Calculated properties

crystal	case	method	remark	Zr-centred 4d character of the orbital holding the additional electron in the structurally relaxed anion [%]	C-centred 2p character of the orbital holding the additional electron in the structurally relaxed anion [%]	root-mean-square orbital radius r_rms of the excess electron (relaxed anion) [angstrom]
gaseous Zr(vinyl)(NMe2)3	name: tris(dimethylamido)(vinyl)zirconium	ωB97M-V//ωB97X-D3(BJ)	the ion is at best metastable	59	35	2.1